Computed values

zirconium molybdenum nickel germanide (ZrMoNi2Ge4) (P4mm) by r2SCAN → net magnetic moment μ 0.1 μ_B/atom
cubic KMnCl3, P = 4 GPa by HSE06 → net magnetic moment μ 0.0 μ_B/atom
hafnium tungsten titanium oxide (Hf2WTiO8) (C222) by optPBE-vdW → net magnetic moment μ 0.1 μ_B/atom
beta-Mn2V2O7, -2.4% biaxial (001) strain at constant perpendicular cell length by r2SCAN → net magnetic moment μ 0.9 μ_B/atom
scandium iridium cobalt germanide (ScIrCoGe) (F-43m), same cell size and shape as ScIrCoSn by v2-sregTM → net magnetic moment μ 0.3 μ_B/atom
iron cobalt boride (FeCoB2) (Amm2), (100) in-plane biaxial strain of +1% by LDA → net magnetic moment μ 0.2 μ_B/atom
W-Mn-Zn compound WMn2Zn (P4/mmm) by PBEsol → net magnetic moment μ 0.4 μ_B/atom
monoclinic FeNbO4 (P2/c), -2% biaxial strain in the (001) plane by HSE06 → net magnetic moment μ 0.8 μ_B/atom
palladium iron chloride (PdFeCl4) (I-4), moments aligned ↑↑↓↓ by r2SCAN → net magnetic moment μ 0.0 μ_B/atom
titanium zirconium vanadium telluride (TiZrVTe6) (Cm), +1.6% biaxial (001) strain at constant perpendicular cell length by HSE06 → net magnetic moment μ 0.2 μ_B/atom
FePt3 (R-3m) by optB88-vdW → net magnetic moment μ 0.9 μ_B/atom; vs experiment: FePt3 (disordered fcc, Fm-3m): saturation moment per atom = 1 μB (disordered by cold working, low temperature)
lithium zirconium cobalt silicide (LiZrCoSi) (P4/nmm) by r2SCAN → net magnetic moment μ 0.2 μ_B/atom